DFT results

| Compound | Symmetry | Case | Theory | Remark | Result |
|---|---|---|---|---|---|
| copper dialuminide | #140 | Ru-for-Cu substitution | RPBE | not checked against measurements | ΔEf relative to the most stable Ru site (Cu-rich limit set by E_f = 0 for a native defect) 0.00 eV; ΔEf relative to the most stable Ru site (Al-rich limit set by E_f = 0 for a native defect) 0.00 eV; ΔEf relative to the most stable Ru site (midpoint chemical potentials) 0.00 eV |
| titanium trialuminide | #139 | Ru-for-Al substitution, Al site (2b) in the TiAl3-type structure | RPBE | not checked against measurements | ΔEf relative to the most stable Ru site (Al-rich limit set by E_f = 0 for a native defect) 2.91 eV; ΔEf relative to the most stable Ru site (Ti-rich limit set by E_f = 0 for a native defect) 0.60 eV; ΔEf relative to the most stable Ru site (midpoint chemical potentials) 1.71 eV |
| cobalt disilicide | #225 | Ru-for-Si substitution | PBEsol | not checked against measurements | ΔEf relative to the most stable Ru site (Co-rich limit set by E_f = 0 for a native defect) 1.15 eV; ΔEf relative to the most stable Ru site (Si-rich limit set by E_f = 0 for a native defect) 1.84 eV; ΔEf relative to the most stable Ru site (midpoint chemical potentials) 1.36 eV |
| CuAl | #12 | Ru-for-Cu substitution, copper site, Wyckoff 2a, monoclinic angle β = 125° | RPBE | not checked against measurements | ΔEf relative to the most stable Ru site (Cu-rich limit set by E_f = 0 for a native defect) 0.41 eV; ΔEf relative to the most stable Ru site (Al-rich limit set by E_f = 0 for a native defect) 0.41 eV; ΔEf relative to the most stable Ru site (midpoint chemical potentials) 0.41 eV |
| niobium trialuminide | #139 | Ru-for-Al substitution, Al site, Wyckoff position 4d, Al3Ti-type (D0_22) | PBEsol | not checked against measurements | ΔEf relative to the most stable Ru site (Al-rich limit set by E_f = 0 for a native defect) 3.29 eV; ΔEf relative to the most stable Ru site (Nb-rich limit set by E_f = 0 for a native defect) 0.00 eV; ΔEf relative to the most stable Ru site (midpoint chemical potentials) 1.25 eV |
| Ni2Al3 | #164 | interstitial Ru | PBEsol | not checked against measurements | ΔEf relative to the most stable Ru site (Ni-rich limit set by E_f = 0 for a native defect) 0.00 eV; ΔEf relative to the most stable Ru site (Al-rich limit set by E_f = 0 for a native defect) 0.15 eV; ΔEf relative to the most stable Ru site (midpoint chemical potentials) 0.00 eV |
| scandium trialuminide | #221 | Ru-for-Sc substitution | r2SCAN | not checked against measurements | ΔEf relative to the most stable Ru site (Al-rich limit set by E_f = 0 for a native defect) 0.00 eV; ΔEf relative to the most stable Ru site (Sc-rich limit set by E_f = 0 for a native defect) 2.96 eV; ΔEf relative to the most stable Ru site (midpoint chemical potentials) 1.23 eV |
| MoSi2 | I4/mmm | Ru on Si's site | RPBE | not checked against measurements | ΔEf relative to the most stable Ru site (Mo-rich limit set by E_f = 0 for a native defect) 0.00 eV; ΔEf relative to the most stable Ru site (Si-rich limit set by E_f = 0 for a native defect) 7.35 eV; ΔEf relative to the most stable Ru site (midpoint chemical potentials) 3.33 eV |